monolayer GeS (SnS type), in a form that is relaxed from a start with the two planes slid opposite ways, and the metals close together between the chalcogens, on the polar form's lattice / LDA (remark: not checked against measurements) / energy relative to the polar form: 131.20 meV per 4-atom cell
(110)-oriented silicon with hydrogen surface termination outside the reaction site, loss peak (mostly the Si-H stretch of SiH bonded to three Si) in the infrared difference spectrum (after less before, reacting groups only, field normal to the surface, 20 cm-1 line width) of the step SnH4(g) → SnH3* + H* (at two bonded surface atoms (bare Si and bare Si)), 1.3 nm² cell / r2SCAN+rVV10 (remark: not checked against measurements; the product may have lower forms) / infrared intensity lost (per cell, as that of one line of the same height): 5.4 km/mol
a-InGaZnO (In:Ga:Zn = 2:1:3), O vacancy holding one H (charge 0; as H on metal; the missing O was bonded to 1 In and 3 Zn; nearest metals Zn at 1.9 Å, Zn at 2.2 Å, In at 2.2 Å, Zn at 2.4 Å and Zn at 3.2 Å) / HSE06 (remark: not checked against measurements; a learned potential made the glass; it may ionize in a larger cell) / energy relative to the mean of the two neighbouring charge states (positive if this form is never stable): 1.59 eV
near-interface Ga vacancy, SiO$_2$ on the polar faces of GaN, 3.9 Å into the GaN from interface 2, the N face, (000-1), of GaN against SiO2, at a site bonded to 4 N, Fermi level at the VBM of GaN, against α-Ga / HSE06 (remark: one site in one model; the defect moves or rebonds away from this site; not converged with the cell's size; a hybrid's energy for a metal is a doubtful reference; not checked against measurements) / formation energy (charge +2): 5.47 eV
thermal ALD of Ti5Si3 on Si/Ti-terminated Ti5Si3(0001) from Ti(CH3)2Cp2, then SiH2Cl2, doses: 10 Pa for 2 s then 100 Pa for 10 s, with 5 s purges / a mean-field microkinetic model on r2SCAN+rVV10//rev-vdW-DF2 (worse than guessing on published processes) (remark: this model missed its lab check; the model has no sink for the precursor's carbon, so any that stays limits growth; some by-products' volatility is assumed; etching; that may be false, as this functional puts deposition too far uphill) / net Si growth per cycle (300 °C): -0.13 atoms/nm² / net Ti growth per cycle (300 °C): -0.21 atoms/nm²
a regular As-As bond near the interface of Al2O3 on As-terminated GaAs(001), 1.0 Å into the GaAs from interface 1, the upper As-terminated (001) face of GaAs against Al2O3 / r2SCAN (remark: one site in one model; one charge is only metastable; the same calculation in HSE06 missed its lab check) / transition level above valence band of GaAs (0/-1): 1.21 eV
α-cristobalite SiO2(101) with 4.9 single silanols per nm², band of the O-H stretch of hydrogen-bonded OH bonded to Si (one mode per cell) at the reacting site before the step Ga-O-H* + HfCl4 → Ga-O-HfCl3* + HCl (earlier: GaMe3 binds at O-H and loses Me as CH4, then H2O replaces the grafted group's Me with OH, releasing CH4 (twice)), 1.6 nm² cell / r2SCAN+rVV10 (remark: not checked against measurements) / infrared intensity (per cell, field normal to the surface): 160 km/mol
step MoF* → Mo* + F* on the Si-terminated Mo$_3$Si(110) surface with a F precoverage of 5.9 nm⁻², 1.35 nm² cell / optB88-vdW//rev-vdW-DF2 (remark: the same calculation in rev-vdW-DF2 missed its lab check on clean surfaces' barriers; the barrier may be too high, as the path starts above the reactants' lowest state; the layer rearranges into a higher form than its reference, and a lower one may exist) / energy of the transition state less that on the clean surface, both relative to the gas: 0.78 eV
hexagonal BN, Mg–N defect pair (Mg$_{\mathrm{B}}$–N$_{\mathrm{B}}$), at the measured lattice, charge 0, spin 1/2, about C1 symmetry, nucleus: N with 1 N at 1.31 Å, 1 B at 1.44 Å and 1 Mg at 1.94 Å, 1.31 Å from the atom with the most spin / HSE06 (remark: the sign means little, as η is near 1) / quadrupole coupling eQVzz/h of ¹⁴N: 5.14 MHz / field-gradient asymmetry η: 0.90
ordered Hf$_{0.5}$Zr$_{0.5}$O$_2$ [Pc], Ga–H defect pair (Ga$_{\mathrm{Hf}}$–H$_{\mathrm{i}}$), polar orthorhombic phase, Hf and Zr in alternate (001) planes, charge -1, spin 1/2, about C1 symmetry, nucleus: O with 1 Hf at 1.98 Å and 1 Zr at 2.04 Å, 2.47 Å from the atom with the most spin / PBEsol on HSE06 geometries (remark: this charge is never the stable one) / isotropic ¹⁷O hyperfine coupling a: -37.9 MHz / axial ¹⁷O hyperfine coupling b (A∥ = a + 2b): -5.37 MHz / quadrupole coupling eQVzz/h of ¹⁷O: 1.11 MHz / net spin on the atom (in its Voronoi cell): 0.044 electrons
a 3-atom Ni cluster on monolayer MoTe2, unreacted with the surface / r2SCAN+rVV10 (remark: this method missed its lab check; an atom lies within the surface; rests on an intact structure that is metastable against reacting with the surface; the flat form isn't level) / energy of the heaped or upright form less the flat-lying form: 0.77 eV
zinc-blende GaP, Mg–Mg defect pair (Mg$_{\mathrm{Ga}}$–Mg$_{\mathrm{Ga}}$), charge -1, spin 1/2, about C2v symmetry, nucleus: P with 2 Ga at 2.30 to 2.31 Å and 2 Mg at 2.49 to 2.50 Å, with the most spin / r2SCAN on HSE06 geometries (remark: probably depends on the cell's size; the isotropic part lacks core polarization) / isotropic ³¹P hyperfine coupling a: 80.7 MHz / axial ³¹P hyperfine coupling b (A∥ = a + 2b): 91.9 MHz
ZrC [Fm-3m], Mg migration by the vacancy mechanism, on Zr's site, paired with a vacancy of Zr / r2SCAN (remark: not checked against measurements) / solute-vacancy binding energy (positive if they attract): 1.91 eV
β-Si3N4(0001) with 6.0 NH2 and 6.0 NH per nm², surface N atom (bonded to 2 H and Si, and to Ti of the adsorbate; donating an H bond to Cl, donating an H bond to N; level with the adsorbate-free surface's top heavy atom) beside the adsorbed product of the step Hf-N-H* + TiCl4 → Hf-N-TiCl3* + HCl (earlier: HfCl4 binds at N-H and loses Cl as HCl, then NH3 replaces the grafted group's Cl with NH2, releasing HCl (three times)), coverage 0.67 per nm² / r2SCAN+rVV10 (remark: the product may have lower forms) / bond length N-H: 1.02 Å / bond length N-Si: 1.75 Å / bond length N-Ti (to the adsorbate): 2.45 Å / hydrogen-bond length from H to its acceptor (donated to Cl): 2.26 Å / hydrogen-bond length from H to its acceptor (donated to N): 2.05 Å
monoclinic Ga$_2$O$_3$, interstitial Li, charge +1 / r2SCAN + T-matrix (remark: not checked against measurements; the defect's scattering is probably a little low; a charged defect's resonance can depend on the cell's size) / lowest resonant phonon-scattering frequency (sharp or broad, from the scattering phase shifts): 2.7 THz
H$_2$O* → OH* + H* step on the (211) facet of Ir precovered with 1.6 hfac per nm², 1.82 nm² cell, hfac: hexafluoroacetylacetonate / r2SCAN+rVV10//rev-vdW-DF2 (remark: the same calculation in rev-vdW-DF2 missed its lab check on clean surfaces' barriers) / activation barrier from the adsorbed reactant: 1.02 eV / reverse activation barrier from the separately adsorbed products: 1.34 eV